Computed values

## RbCeSe2 (space group R-3m)
r²SCAN+rVV10 results
electron mass m* in the basal (ab) plane: 11 mₑ

## triclinic C₁₄H₁₁N₂NdO₁₁ (space group P1̄)
r²SCAN+rVV10 results
VB1–VB2 splitting: 0.00 eV